Computed values

compound	symmetry	case	functional	remark	result	experimental value
rhombohedral In5Ga2P5As2	R3m	+1.5% biaxial strain in the (0001) plane	HSE06	-	(0001) out-of-plane strain -0.773 %	-
monoclinic HfNb2Se5Te	Cm	-	rVV10	without LO-TO splitting	highest Γ-point phonon frequency 261 cm-1	-
hexagonal PtIr2Cu3	P-6m2	+2.25% biaxial strain in the (0001) plane	HSE06	-	average volume per atom 13.8 A^3/atom	-
tetragonal AgCuCdSiSe4	I-4	+3.6% uniaxial strain along [110]	r2SCAN+D3(BJ)	-	elastic strain energy 5.263 meV/atom; stress along the uniaxial loading direction (positive for tension) 2.012 GPa	-
orthorhombic W3Ge4Si2	C222	-	PBEsol	-	formation energy -0.07 eV per atom	-
L12 Pt3Ag	Pm-3m	-0.8% uniaxial strain along [001]	r2SCAN	-	average electron speed at the Fermi level 4.389 10⁵ m/s; elastic strain energy 0.381 meV/atom; stress along the uniaxial loading direction (positive for tension) -0.911 GPa	-
tetragonal CdAg2SnTe4	I-42m	-	PBEsol	-	formation energy -0.15 eV per atom	-
LaMg6In2	P4/mmm	-	vdW-DF3-opt2	-	bulk modulus K 43 GPa	-
cubic Ti3W	Pm-3n	-	LDA	-	DOS near EF (about ±0.2 eV) 1.775 states/eV per atom	-
wurtzite CdSe	P6_3mc	-2.25% uniaxial strain along [11-20]	HSE06	-	calculated Eg 1.49 eV	unstrained CdSe (P63mc): band gap = 1.74 eV (300 K)
orthorhombic Ga2Al3P3As2	Imm2	at 2 GPa	PBEsol	-	min. optical phonon freq. at Γ (imag. as negative) 76.40 cm-1; mean electronic dielectric constant ε∞ 9.679; directionally averaged long-wavelength refractive index 3.111	-
LaCuSn	P63mc	-	PBEsol	-	mass per unit volume 7.506 g/cc; mean nearest-neighbour distance 2.824 Å; cell length a 4.582 Å; cell parameter along the c axis 7.815 Å; average Cu-site bond length (10 nearest neighbors) 3.130 Å	-
Sc3TiIr4	P4/mmm	-	r2SCAN	-	ρab (phonon-limited, 300 K) 22.14 uOhm cm; c-axis resistivity due to electron-phonon scattering at 300 K 7.839 uOhm cm; electronic mean free path at T = 300 K 15.74 nm	-
orthorhombic SrMgPt2Ga4	Amm2	-	r2SCAN	-	DOS near EF (about ±0.2 eV) 0.304 states/eV per atom	-
monoclinic Sb4S4I3Cl	Cm	-	PET-OMat-S+D3(BJ) (machine-learned potential)	-	G_VRH 10.86 GPa; Hill Young's modulus EH 28.18 GPa; νH 0.298	-
tetragonal CsNaOsO4	I-4	-1.5% biaxial strain in the (100) plane	r2SCAN	-	min. optical phonon freq. at Γ (imag. as negative) 72.50 cm-1; mean electronic dielectric constant ε∞ 2.483; directionally averaged long-wavelength refractive index 1.576	-
orthorhombic TaGe	Cmcm	-	MS-B86bl	doubtful	average electron speed at the Fermi level 3.877 10⁵ m/s	-
VZn3	P63/mmc	-	WC	doubtful: it includes the strain energy of another functional's geometry	relative total energy (Pm-3m phase taken as zero) 87.20 meV/atom	-
cubic MgNi3S4	P-43m	-	PBEsol	-	formation energy -0.36 eV per atom	-
hexagonal K4Na2AsP	P-6m2	-	PBEsol+D3(BJ)	doubtful: it includes the strain energy of another functional's geometry	formation energy -0.43 eV per atom	-
orthorhombic CuAgO	Cmcm	-	HSEsol	doubtful: the cell and its end members may not have kept one structure	mixing energy relative to Cu2O and Ag2O in the Cmcm structure -67.36 meV/atom	-
orthorhombic TeSe3O8	Ama2	-3% uniaxial strain along [010], other dimensions held	r2SCAN+D3(BJ)	-	elastic strain energy 1.782 meV/atom; stress along the uniaxial loading direction (positive for tension) -1.336 GPa	-
rhombohedral BaPdNiGa	R3m	-	LDA	-	formation energy -0.48 eV per atom	-
GaBP2	P3m1	-	HSEsol	without LO-TO splitting	highest Γ-point phonon frequency 766 cm-1	-